{"formula": "Cs5Ga3Se7", "sg": "C2/m", "xc": "r2SCAN+rVV10", "formation energy [eV atom⁻¹]": -1.24}
{"formula": "ZnC8O4F4·4H2O", "sg": "P-1, no. 2", "xc": "r2SCAN+rVV10", "formation energy [eV atom⁻¹]": -1.01}
{"formula": "Sb2TeBr", "sg": "R-3m", "xc": "r2SCAN+rVV10", "formation energy [eV atom⁻¹]": -0.27}
{"formula": "Sr3Ba2Si7", "sg": "P-62m, no. 189", "xc": "r2SCAN", "formation energy [eV atom⁻¹]": -0.50}
{"formula": "Ca4NdO10B3", "sg": "Cm, no. 8", "xc": "r2SCAN", "formation energy [eV atom⁻¹]": -3.21}
{"formula": "Ca2Cs3At2Br5", "sg": "I4/mmm, no. 139", "xc": "r2SCAN+rVV10", "formation energy [eV atom⁻¹]": -2.07}
{"formula": "Sn7YLa2", "sg": "Cmmm, no. 65", "xc": "r2SCAN", "formation energy [eV atom⁻¹]": -0.63}
{"formula": "Sc8C4O", "sg": "R-3m, no. 166", "xc": "r2SCAN", "formation energy [eV atom⁻¹]": -1.04}
{"formula": "CuCs3F6", "sg": "C2/m, no. 12", "xc": "r2SCAN", "formation energy [eV atom⁻¹]": -2.55}
{"formula": "Ti2CsCl7", "sg": "P2_1/m, no. 11", "xc": "r2SCAN+U+rVV10", "formation energy [eV atom⁻¹]": -2.03}
{"formula": "Zn8AuNi2", "sg": "C2/m, no. 12", "xc": "r2SCAN", "formation energy [eV atom⁻¹]": -0.16}
{"formula": "V3Rh2Ir3", "sg": "Immm", "xc": "r2SCAN", "formation energy [eV atom⁻¹]": -0.48}
{"formula": "ZrTi2NiPd3As4", "sg": "Pm", "xc": "r2SCAN", "formation energy [eV atom⁻¹]": -0.79}
{"formula": "AgCoScCl6", "sg": "P-31c", "xc": "r2SCAN+U", "formation energy [eV atom⁻¹]": -1.56}
{"formula": "InBi", "sg": "Immm", "xc": "r2SCAN+rVV10", "formation energy [eV atom⁻¹]": -0.01}
{"formula": "InSc2Ge", "sg": "P2_1/m, no. 11", "xc": "r2SCAN", "formation energy [eV atom⁻¹]": -0.67}